When K3SmAs2S8 (space group C2/c) is calculated with r²SCAN+rVV10, the electrons per atom (filled shells, K 3p) is 6.0, the band centre from the valence band top (filled shells, K 3p) is -12.83 eV, the electrons per atom (filled shells, Sm 5d) is 1.8, the electrons per atom (filled shells, As 4s) is 1.4, the band centre from the valence band top (filled shells, As 4s) is -12.90 eV and the electrons per atom (filled shells, As 4p) is 2.7.
We ran DFT (r2SCAN) on Zr4PtC2 (space group Cmcm) and found that its electrons per atom (filled shells, Zr 4d) is 2.9, its band centre from the Fermi level (filled shells, Zr 4d) is -2.49 eV, its electrons per atom (filled shells, Pt 5d) is 8.8, its band centre from the Fermi level (filled shells, Pt 5d) is -4.06 eV, its electrons per atom (filled shells, C 2p) is 3.3 and its band centre from the Fermi level (filled shells, C 2p) is -2.86 eV.
When HgBe2Br6 (space group C2/c) is calculated with r²SCAN+rVV10, the electrons per atom (filled shells, Hg 5d) is 10, the band centre from the valence band top (filled shells, Hg 5d) is -5.58 eV, the electrons per atom (filled shells, Br 4p) is 5.3 and the band centre from the valence band top (filled shells, Br 4p) is -1.66 eV.
We ran DFT (r2SCAN) on Y6Ga2S (space group P21/c) and found that its electrons per atom (filled shells, Y 4d) is 2.0, its band centre from the Fermi level (filled shells, Y 4d) is -1.63 eV, its electrons per atom (filled shells, Ga 4s) is 1.2, its band centre from the Fermi level (filled shells, Ga 4s) is -6.16 eV, its electrons per atom (filled shells, Ga 4p) is 2.7 and its band centre from the Fermi level (filled shells, Ga 4p) is -1.45 eV.
When La6SbTe5 (space group C2/m) is calculated with r²SCAN+rVV10, the electrons per atom (filled shells, La 5d) is 2.2, the electrons per atom (filled shells, La 4f) is 0.2, the band centre from the Fermi level (filled shells, La 4f) is -1.98 eV, the electrons per atom (filled shells, Sb 5s) is 1.5, the band centre from the Fermi level (filled shells, Sb 5s) is -9.45 eV and the electrons per atom (filled shells, Sb 5p) is 3.7.
When Ba2ThPuS6 (space group P21/c) is calculated with r²SCAN+rVV10, the electrons per atom (filled shells, Pu 5f) is 5.0, the band centre from the valence band top (filled shells, Pu 5f) is -1.20 eV, the electrons per atom (filled shells, S 3p) is 4.8 and the band centre from the valence band top (filled shells, S 3p) is -1.63 eV.
When Ni2Pt (space group C2/m) is calculated with DFT (r2SCAN), the electrons per atom (filled shells, Ni 3d) is 8.7, the band centre from the Fermi level (filled shells, Ni 3d) is -2.18 eV, the electrons per atom (filled shells, Pt 5d) is 9.0 and the band centre from the Fermi level (filled shells, Pt 5d) is -3.88 eV.
We ran DFT (r2SCAN) on Y2ScIn (space group P21/m) and found that its electrons per atom (filled shells, In 5p) is 2.6 and its band centre from the Fermi level (filled shells, In 5p) is -1.79 eV.
We ran DFT (r2SCAN) on YPt2Si2 (space group I4/mmm) and found that its electrons per atom (filled shells, Y 4d) is 2.1, its band centre from the Fermi level (filled shells, Y 4d) is -3.00 eV, its electrons per atom (filled shells, Pt 5d) is 9.0, its band centre from the Fermi level (filled shells, Pt 5d) is -4.36 eV, its electrons per atom (filled shells, Si 3p) is 3.0 and its band centre from the Fermi level (filled shells, Si 3p) is -4.48 eV.
We ran r²SCAN+rVV10 on C2H8BiGeNS4 (space group P21) and found that its electrons per atom (filled shells, C 2p) is 3.1, its band centre from the valence band top (filled shells, C 2p) is -5.83 eV, its electrons per atom (filled shells, S 3p) is 4.6 and its band centre from the valence band top (filled shells, S 3p) is -1.69 eV.
When Sr2CdWO6 (space group P21/c) is calculated with DFT (r2SCAN), the electrons per atom (filled shells, Cd 4d) is 9.9, the band centre from the valence band top (filled shells, Cd 4d) is -6.25 eV, the electrons per atom (filled shells, W 5d) is 3.0, the band centre from the valence band top (filled shells, W 5d) is -3.94 eV, the electrons per atom (filled shells, O 2p) is 5.1 and the band centre from the valence band top (filled shells, O 2p) is -1.92 eV.
When Cs3LuAs2S8 (space group P-1) is calculated with r²SCAN+rVV10, the electrons per atom (filled shells, Cs 5p) is 6.0, the band centre from the valence band top (filled shells, Cs 5p) is -7.42 eV, the electrons per atom (filled shells, Lu 5d) is 1.8, the electrons per atom (filled shells, Lu 4f) is 14, the band centre from the valence band top (filled shells, Lu 4f) is -3.98 eV and the electrons per atom (filled shells, As 4s) is 1.4.